Calculated properties

* SrPbZrTiO<sub>6</sub> (I-4), (100) slab, t<sub>film</sub> = 11.4 Å: HSE computed smallest direct gap 3.889 eV
* ordered In<sub>0.5</sub>Ga<sub>0.5</sub>Sb (P3m1), (11-20) slab, t<sub>film</sub> = 6.7 Å: GGA-PBE computed smallest direct gap 0.965 eV [measured: bulk In0.5Ga0.5Sb (alloy, F-43m): band gap 0.43 eV]
* GeSi<sub>2</sub>N<sub>4</sub> (P2<sub>1</sub>/m), (010) slab, t<sub>film</sub> = 7.4 Å: PBE+D3 computed smallest direct gap 1.030 eV
* tin(II) oxide (Pmn2<sub>1</sub>), atomically thin sheet, 1L nanosheet: HSE06@PBE computed smallest direct gap 3.655 eV [measured: bulk SnO (P4/nmm): smallest direct gap 2.27 eV]